## tetragonal SrCaMn₂Bi₄ (P4mm), uniaxial [100] strain of +2.4%
DFT-PBE results
remark: not the ground state
degree of spin polarisation around EF: -23.26 %
largest atomic spin magnetic moment: 3.778 Bohr magnetons
E_strained − E_unstrained: 2.609 meV atom⁻¹
applied uniaxial stress (σ > 0 for tension): 1.230 GPa